Computed values

Task: estimate the PBEsol ΔSCF on r²SCAN+rVV10 geometries result for a Cl atom (bonded to B, and to Si of the surface; one of 3 alike) of intact adsorbed BCl3 on β-Si$_{3}$N$_{4}$ (0001) surface without adsorbates (coverage 0.67 per nm²) (remark: not checked against measurements; the surface is metastable, as it has a lower form; at best metastable, as a reacted form is lower).
Answer: core-level Cl 2p3/2 binding-energy shift (relative to Cl bonded to B in gaseous BCl3) -0.21 eV

Task: estimate the optB88-vdW//rev-vdW-DF2 result for SiHCl$_{2}$/NiSi(111) (Ni/Si termination, acac precoverage 1.9 × 10¹⁴ cm⁻²) (1.54 nm² cell, acac: acetylacetonate) (remark: the same calculation in rev-vdW-DF2 missed its lab check on clean surfaces).
Answer: formation energy (against HCl(g), SiH4(g) and H2(g)) -2.67 eV

Q: What does HSE06 on r²SCAN geometries give for an In atom (with a share of the trapped electrons; neighbours O at 2.11, 2.24, 2.24 and 2.27 Å; nearest metal In at 2.87 Å; 3.12 Å from the defect) at interstitial H (charge -1; as a hydroxyl; nearest metals In at 2.6 Å, In at 2.7 Å, In at 3.0 Å, In at 3.1 Å and In at 3.2 Å) in amorphous In2O3 (remark: such values missed their lab check, which had only other elements; a learned potential made the glass; it may ionize in a larger cell; metals trap two of the electrons, and in HSE06 such forms are almost never as stable as charge +1; includes a lasting rearrangement of the glass)?
A: The quadrupole coupling C_Q of ¹¹⁵In is 311 MHz and the field-gradient asymmetry η is 0.65.

Task: estimate the PBEsol on rescaled r²SCAN geometries result for an unsupported Ø 0.45 nm nanowire with [010] axial orientation, made of TiSi (Pnma) (4 atoms per repeat, as Ti2Si2) (remark: a lower magnetic state may have been missed).
Answer: density of states at the Fermi level 0.595 states/(eV atom)

Q: What does PBEsol on r²SCAN+rVV10 geometries give for a freestanding (100)-oriented brookite (Pbca) TiO$_{2}$ film 6 cation layers thick (indexed on a 9.2 × 5.4 × 5.1 Å cell, with 4 H2O taken up on each face per 28 Å² cell) (remark: the same calculation in r2SCAN+rVV10 missed its lab check)?
A: The surface energy (mean of both faces, relative to the crystal and free H2O at 0 K) is -1.12 J/m² and the energy change from the bare film (per H2O taken up, negative if favorable) is -0.924 eV.

Task: estimate the DD-PBE0 on HSE06 geometries result for a vacancy of Sn in rutile SnO2 (P42/mnm) (charge -3, spin 1/2, about C1 symmetry, nucleus: Sn with 6 O at 1.96 to 2.11 Å, 3.84 Å from the atom with the most spin).
Answer: net spin on the atom (in its Voronoi cell) 0.000 electrons

Task: estimate the HSE06 on r²SCAN geometries result for an O atom (neighbours Zn at 1.92 Å (which has 4 O), Zn at 1.99 Å (4 O), Zn at 2.11 Å (4 O), In at 2.12 Å (4 O); 2.94 Å from the defect) at an O vacancy (charge +1; the missing O was bonded to 1 In and 3 Zn; nearest metals In at 2.2 Å, Zn at 2.4 Å, Zn at 2.5 Å, Zn at 2.6 Å and Zn at 3.3 Å) in amorphous InZnO_x (In/Zn = 1/2) (remark: a learned potential made the glass; the structure isn't a minimum in HSE06; it may ionize in a larger cell; this form is never the stable one in HSE06).
Answer: net s spin on the atom (in its PAW sphere) 0.008 electrons and net p spin on the atom (in its PAW sphere) 0.075 electrons

Task: estimate the r²SCAN+rVV10 result for the reaction Si-H + HBr → Si-Br + H2 of one molecule with one Si-H bond in hydrogenated amorphous SiCN with 39 atomic percent hydrogen (simulated as Si$_{36}$N$_{22}$C$_{28}$H$_{54}$) (at one 1.49 Å bond picked for a low product, with the attacked Si bonded to 1 H and 3 N, and the leaving H to 1 Si) (remark: not checked against measurements; the glass is a bond-switching model).
Answer: energy of the molecule beside the bond before it reacts (relative to the free gas and the empty glass) 0.23 eV

Task: estimate the harmonic transition-state theory on r²SCAN+rVV10//rev-vdW-DF2 result for the reaction Ni(CH2CHCH2)(Cp)* + O* → Ni(cyclo[CCHCHCHCH])(CH2CHCH2)* + OH* on Ni(111) (remark: the same calculation in rev-vdW-DF2 missed its lab check on barriers).
Answer: log10 of the backward rate constant in s⁻¹ (300 °C, per site at unit coverages) -8.9

Task: estimate the PBE0-D3(BJ)/SMD//B3LYP-D4 result for the cleavage of the Si–O bond by HF in water for the Si(OH)$_{3}$-OSi(OSiH$_{3}$)$_{3}$ cluster model of SiO$_{2}$ (3 further explicit waters, etchant at 1 mol/L, associative path) (remark: this method missed its lab check; in ωB97M-V/SMD it lies below a neighboring minimum, so is no barrier from that side).
Answer: Gibbs energy of the second transition state relative to the separated reactants (H transfer, 25 °C) 23.9 kJ/mol

Task: estimate the ωB97M-V//ωB97X-D3(BJ) result for gaseous GeCl2(OEt) (name: dichloro(ethoxo)germanium).
Answer: change in the cation's energy on relaxing from the neutral's geometry -1.17 eV and change in the anion's energy on relaxing from the neutral's geometry -1.11 eV

Task: estimate the ωB97M-V/C-PCM//B3LYP-D4 result for the aqueous cleavage of the Si-Si bond of Si(SiH3)2(OH)-SiH3 (a cluster model of silicon) by HF2⁻ (no further explicit waters, etchant at 1 mol/L, associative path) (remark: this method missed its lab check; with so few waters the separated reactants lie too high, so the etchant seems too reactive).
Answer: Gibbs energy of the reactant complex relative to the separated reactants (25 °C) 4.1 kJ/mol, Gibbs energy of the first transition state relative to the separated reactants (Si-F forms and H transfer, 25 °C) 53.2 kJ/mol, Gibbs energy of the intermediate relative to the separated reactants (adduct, 25 °C) 18.6 kJ/mol, Gibbs energy of the second transition state relative to the separated reactants (Si-Si breaks and 2 H transfers, 25 °C) 57.4 kJ/mol and Gibbs energy of the product complex relative to the separated reactants (25 °C) -109.0 kJ/mol

Q: What does r²SCAN give for an O atom (bonded to 2 In and 1 Ga; 3.56 Å from the defect) at an O vacancy (charge +2; the missing O was bonded to 2 In and 2 Zn; nearest metals Zn at 2.0 Å, In at 2.4 Å, In at 2.4 Å, Zn at 3.0 Å and Ga at 3.4 Å) in amorphous multicomponent oxide with In, Ga and Zn cations in a mole ratio of 1:1:2 (remark: such values missed their lab check; a learned potential made the glass; includes a lasting rearrangement of the glass)?
A: The quadrupole coupling C_Q of ¹⁷O is -3.68 MHz and the field-gradient asymmetry η is 0.62.

Q: What does LDA give for a perovskite (SrTiO$_{3}$)_4 cell with Mg occupying 1 and Nb occupying 2 of the Ti positions (lowest arrangement found, stress-free, space group P1, pseudocubic axes a ≤ b ≤ c, single domain at 0 K and fixed strain) (remark: the same calculation in r2SCAN+rVV10 missed its lab check; functionals disagree on how polar it is; the cell is polar, so this may be a frozen ferroelectric's response; omits the quantum motion that keeps real SrTiO3 non-polar)?
A: The lowest principal static permittivity is 208, the middle principal static permittivity is 223 and the highest principal static permittivity is 357.

Q: What does RPBE//rev-vdW-DF2 give for CH-covered Al-terminated γ-TiAl(110) (1.37 nm² cell) (remark: not checked against measurements; the surface itself rearranges)?
A: The mean formation energy per adsorbate (8.8 per nm², against CH4(g) and H2(g)) is 1.56 eV.

Q: What does PBEsol + a Boltzmann size-effect model give for rock-salt LuS (Fm-3m) (averaged over orientations, single crystal with fully diffuse surfaces) (remark: not checked against measurements; its bulk resistivity comes from a calculation that missed its lab check)?
A: The thin-film resistivity at 295 K (5 nm thick) is 28.2 μΩ cm, the thin-film resistivity at 295 K (10 nm thick) is 23.4 μΩ cm, the thin-film resistivity at 295 K (20 nm thick) is 21.1 μΩ cm and the thin-film resistivity at 295 K (50 nm thick) is 19.9 μΩ cm.